DFT results

- RbNi₂P₂ (space group I4/mmm): r²SCAN net magnetic moment μ 0.00 μB per atom
- GaN, temperature: 300, carriers: holes, doping: 18: r²SCAN relative contribution of polar optical phonons to hole scattering in the pure crystal at 300 K 63 %, electrical conductivity at 300 K and a hole concentration of 10¹⁸ cm⁻³ (AMSET) 7.00 S/cm, deformation potential constant for holes 2.0 eV, ε∞ (AMSET input) 5.4, static relative permittivity supplied to AMSET 9.9, ħω_po 91 meV
- Pd3Pt5P (space group Cmcm): PBEsol enthalpy of formation -0.22 eV atom⁻¹
- CsGeTaS₅ (space group P-1): HSE06 calculated band gap 1.71 eV [measured: CsGeTaS5 (triclinic): band gap 1.99 eV]